At the harmonic transition-state theory on RPBE//rev-vdW-DF2 level, cyclo[C(CHC)CH(O)CHCHCHCH]_ad + O_ad → cyclo[C(CHC)CH(O)CHCCHCH]_ad + OH_ad on the (10-11) surface of Ru shows a log10 k_fwd (s⁻¹ per site, unit coverages) at 200 °C of -2.1, a log10 k_fwd (s⁻¹ per site, unit coverages) at 300 °C of 0.6, a log10 k_fwd (s⁻¹ per site, unit coverages) at 400 °C of 2.4 and a common logarithm of the rate constant of the back reaction in s⁻¹ per site, at 300 °C and unit coverages of 4.8.

According to harmonic transition-state theory on RPBE//rev-vdW-DF2, H loss from cyclo[CH(O)CHCHCHCHCH]* to the surface, giving cyclo[CCHCHCH(O)CHCH]* + H*, on Mo(110) has a 200 °C forward rate constant, log10(k/s⁻¹) of 3.0, a 300 °C forward rate constant, log10(k/s⁻¹) of 4.8, a 400 °C forward rate constant, log10(k/s⁻¹) of 6.1 and a common logarithm of the rate constant of the back reaction in s⁻¹ per site, at 300 °C and unit coverages of 4.8.